DFT results

Compound  Space group  Functional  Result
RaCoAm2S5  I4/mcm  r2SCAN  barycentre of the filled part of the S 3p band referenced to the Fermi energy -2.75 eV
Sc6BiAs3P2  C2/m  r2SCAN  barycentre of the filled part of the As 4s band referenced to the Fermi energy -10.75 eV; number of 4p electrons per arsenic atom in filled states 4.1; barycentre of the filled part of the As 4p band referenced to the Fermi energy -2.68 eV; number of 3p electrons per phosphorus atom in filled states 4.1; barycentre of the filled part of the P 3p band referenced to the Fermi energy -2.77 eV
LaFeCoP2  I-4m2  r2SCAN  barycentre of the filled part of the Co 3d band referenced to the Fermi energy -2.39 eV; number of 3p electrons per phosphorus atom in filled states 3.6; barycentre of the filled part of the P 3p band referenced to the Fermi energy -4.56 eV
La6Ge2BiTe3  C2/m  r2SCAN+rVV10  barycentre of the filled part of the Ge 4p band referenced to the Fermi energy -1.26 eV; number of 6s electrons per bismuth atom in filled states 1.5; barycentre of the filled part of the Bi 6s band referenced to the Fermi energy -10.66 eV; number of 6p electrons per bismuth atom in filled states 3.6; barycentre of the filled part of the Bi 6p band referenced to the Fermi energy -2.08 eV; number of 5s electrons per tellurium atom in filled states 1.6
Cu2HgGeTeSe3  Cm  r2SCAN+rVV10  barycentre of the filled part of the Se 4p band referenced to the Fermi energy -3.82 eV
UCr4C4  I4/m  r2SCAN  barycentre of the filled part of the C 2p band referenced to the Fermi energy -4.20 eV
ScIn2Se4  R-3m  r2SCAN+rVV10  barycentre of the filled part of the Se 4p band referenced to the Fermi energy -4.29 eV
In2Bi  Fmmm  r2SCAN+rVV10  barycentre of the filled part of the Bi 6p band referenced to the Fermi energy -2.85 eV
Y6Sb5S  C2/m  r2SCAN+rVV10  barycentre of the filled part of the S 3p band referenced to the Fermi energy -4.76 eV
Tl2Cu2GeTe4  Fmm2  r2SCAN+rVV10  barycentre of the filled part of the Ge 4s band referenced to the Fermi energy -9.54 eV; number of 4p electrons per germanium atom in filled states 2.5; number of 5s electrons per tellurium atom in filled states 1.8; barycentre of the filled part of the Te 5s band referenced to the Fermi energy -11.43 eV; number of 5p electrons per tellurium atom in filled states 4.4; barycentre of the filled part of the Te 5p band referenced to the Fermi energy -2.96 eV
ordered Y2PSe0.75S0.25  R-3m  r2SCAN  barycentre of the filled part of the S 3p band referenced to the Fermi energy -4.92 eV
K2Cu2UTe4  C2/m  r2SCAN+rVV10  barycentre of the filled part of the U 5f band referenced to the Fermi energy -1.02 eV; number of 5s electrons per tellurium atom in filled states 1.7; barycentre of the filled part of the Te 5s band referenced to the Fermi energy -11.37 eV; number of 5p electrons per tellurium atom in filled states 4.7; barycentre of the filled part of the Te 5p band referenced to the Fermi energy -2.97 eV
ScHf3Te8  R-3m  r2SCAN+rVV10  barycentre of the filled part of the Te 5p band referenced to the Fermi energy -2.22 eV
Y3GeC  Cmcm  r2SCAN  barycentre of the filled part of the C 2p band referenced to the Fermi energy -1.96 eV
La4Bi2SbP  P2/m  r2SCAN+rVV10  barycentre of the filled part of the P 3p band referenced to the Fermi energy -1.98 eV
LaCu4As3  P4/mmm  r2SCAN  barycentre of the filled part of the As 4s band referenced to the Fermi energy -11.55 eV; number of 4p electrons per arsenic atom in filled states 4.0; barycentre of the filled part of the As 4p band referenced to the Fermi energy -3.71 eV
Ag6PaCl12  R-3  r2SCAN+rVV10  barycentre of the filled part of the Cl 3p band referenced to the Fermi energy -3.03 eV
Cr4SnSe8  R-3m  r2SCAN  barycentre of the filled part of the Se 4p band referenced to the Fermi energy -2.76 eV
LaZrSb2  R-3m  r2SCAN+rVV10  barycentre of the filled part of the Sb 5s band referenced to the Fermi energy -9.61 eV; number of 5p electrons per antimony atom in filled states 3.7; barycentre of the filled part of the Sb 5p band referenced to the Fermi energy -2.89 eV
Y2InAs  R-3m  r2SCAN+rVV10  barycentre of the filled part of the As 4s band referenced to the Fermi energy -10.81 eV; number of 4p electrons per arsenic atom in filled states 3.9; barycentre of the filled part of the As 4p band referenced to the Fermi energy -2.77 eV
SnMo6Te6  C2/m  r2SCAN+rVV10  barycentre of the filled part of the Te 5s band referenced to the Fermi energy -11.82 eV; number of 5p electrons per tellurium atom in filled states 4.3; barycentre of the filled part of the Te 5p band referenced to the Fermi energy -3.40 eV
LuNi4P2  P42/mnm  r2SCAN  barycentre of the filled part of the P 3p band referenced to the Fermi energy -5.26 eV
ordered TlCuSe0.5S1.5  C2  r2SCAN  barycentre of the filled part of the Se 4p band referenced to the Fermi energy -3.43 eV; number of 3p electrons per sulfur atom in filled states 4.7; barycentre of the filled part of the S 3p band referenced to the Fermi energy -3.87 eV
CaSnSb  P4/nmm  r2SCAN+rVV10  barycentre of the filled part of the Sb 5p band referenced to the Fermi energy -1.91 eV
CuPt-ordered In2SbAs  R3m  r2SCAN+rVV10  barycentre of the filled part of the Sb 5p band referenced to the Fermi energy -2.56 eV; number of 4s electrons per arsenic atom in filled states 1.5; barycentre of the filled part of the As 4s band referenced to the Fermi energy -11.02 eV; number of 4p electrons per arsenic atom in filled states 3.7; barycentre of the filled part of the As 4p band referenced to the Fermi energy -2.95 eV
HfMnAs2  P-6m2  r2SCAN  barycentre of the filled part of the As 4p band referenced to the Fermi energy -3.89 eV
Ca2InBi5  Cmmm  r2SCAN+rVV10  barycentre of the filled part of the Bi 6p band referenced to the Fermi energy -2.72 eV
Hf4Ti2C3S3  C2/c  r2SCAN  barycentre of the filled part of the S 3p band referenced to the Fermi energy -5.40 eV
Na2PuTiSe4  P2/m  r2SCAN  barycentre of the filled part of the Se 4p band referenced to the Fermi energy -3.11 eV
Cs3Sn4Br12  Im-3m  r2SCAN+rVV10  barycentre of the filled part of the Br 4p band referenced to the Fermi energy -2.76 eV
CeBC  P212121  r2SCAN  barycentre of the filled part of the C 2p band referenced to the Fermi energy -4.18 eV
Y6AuP2Se3  C2/m  r2SCAN  barycentre of the filled part of the Se 4p band referenced to the Fermi energy -4.59 eV